According to PBE0-D3(BJ), the gas-phase reaction ZrCl4(NCMe) → ZrCl4 + MeCN (NCMe: acetonitrile) has an interatomic distance from zirconium to the nitrogen atom of the leaving ligand in the reactant of 2.394 Å, a summed Wiberg-Mayer bond order to the departing ligand of 0.30, a relaxed force constant of the bond that breaks of 73 N/m, a net charge on the dissociating ligand in the undissociated reactant from Bader analysis of 0.05 e and an electronic dissociation energy with fragments kept at their geometries in the reactant of 98 kJ mol⁻¹. According to PBE0-D3(BJ), the gas-phase reaction Zr(NMe2)3(hmds) → Zr(NMe2)3 + hmds (hmds: bis(trimethylsilyl)amido) has an interatomic distance from zirconium to the nitrogen atom of the leaving ligand in the reactant of 2.090 Å, a summed Wiberg-Mayer bond order to the departing ligand of 0.85, a relaxed force constant of the bond that breaks of 227 N/m, a net charge on the dissociating ligand in the undissociated reactant from Bader analysis of -0.65 e and an electronic dissociation energy with fragments kept at their geometries in the reactant of 500 kJ mol⁻¹.